DFT results

- Mg₂CdSc₆In₃ [C2/m], +2.4% biaxial strain in the (100) plane: WC calculated bandgap energy 0.00 eV
- Rb₂CsKAg₄S₄ [C2/m], +2% biaxial strain in the (100) plane, other dimensions held: GGA-PBEsol calculated lowest direct band-gap energy E_dir 0.297 eV
- Sr₂Mg₂SiGe [P4mm], -2.25% uniaxial strain along [110]: GGA-PBEsol (remark: without LO-TO splitting) highest Γ-point phonon frequency 292 cm^-1
- Au₂ZnGeS₄ [I-42m]: GGA-PBEsol (remark: without LO-TO splitting) highest Γ-point phonon frequency 345 cm^-1
- CsRbHfBr₄I₂ [Cm]: r²SCAN average distance between Rb and its 12 nearest neighbours 3.968 angstrom, average distance between Cs and its 12 nearest neighbours 3.968 angstrom
- Ta₂Ru [I4/mmm]: PET-MAD-S 1.6 (machine-learned potential) lowest ω_opt(Γ) (< 0 if imaginary) 151.4 cm^-1
- Ba2Co2OSe2F2 [I4/mmm]: SevenNet-l3i5 (machine-learned potential) mean atomic volume 19.4 Å3/atom
- Ag₂InBiCl₆ [R3]: GGA-PBEsol bulk modulus 29 GPa
- Ba₃MgO [Pm-3m], -2% biaxial strain in the (001) plane: GGA-PBEsol electronic DOS in a window of about ±0.2 eV centered on the Fermi energy 0.959 states/eV per atom, strain energy Es 2.358 meV atom⁻¹, mean in-plane stress (negative in compression) -0.684 GPa
- Sr₃AsSb [Pmmn]: GW (G₀W₀@r²SCAN) calculated lowest direct band-gap energy E_dir 1.674 eV
- HfPt2Ag [P4/mmm]: GGA-PBEsol electronic DOS in a window of about ±0.2 eV centered on the Fermi energy 0.258 states/eV per atom, mean magnitude of the group velocity on the Fermi surface 7.558 10⁵ m/s, Hill-averaged shear modulus GH 68.67 GPa, E_VRH 184.9 GPa, elastic tensor component C11 251.2 GPa, elastic tensor component C12 210.0 GPa
- Ga2AlAs3 [C222]: rSCAN (remark: doubtful: it includes the strain energy of another functional's geometry) enthalpy of formation -0.52 eV per atom
- Na₂Ga₂SSe₃ [R3m]: BEEF-vdW mean atomic volume 27.5 Å3/atom
- Rb₂SrMgSb₂ [P-4m2], on the lattice of Rb2CaMgSb2: r²SCAN average nearest-neighbour interatomic distance 3.312 angstrom, mean distance d_avg of the 4 nearest atoms from the Sr site 3.124 angstrom
- Zr₃S₂Se₄ [P-3m1], +2% biaxial strain in the (0001) plane: PET-MAD-S 1.6+D3(BJ) (machine-learned potential) (remark: without LO-TO splitting) highest Γ-point phonon frequency 307 cm^-1
- Cs₂ThBr₅I [I4mm], +0.8% uniaxial strain along [100]: HSE (remark: without LO-TO splitting) highest Γ-point phonon frequency 186 cm^-1